Crystal & Symmetry & Theory & Lattice parameter along the a axis [angstrom] & c-axis lattice parameter [angstrom] \\
\hline
AlGa$_{3}$In$_{2}$Sb$_{6}$ & P-4m2, no. 115 & r²SCAN & 4.440 & 18.87 \\